Computed values

Task: estimate the HSE06 result for Ag2 Ir1 Na3 O6 (C2/m, no. 12).
Answer: computed smallest valence-to-conduction band separation at the same k-point 0.17 eV

Task: estimate the r2SCAN+rVV10 result for Bi1 I6 Na2 Rb1 (R3, no. 146).
Answer: computed smallest valence-to-conduction band separation at the same k-point 3.26 eV and computed Eg (with SOC) 2.04 eV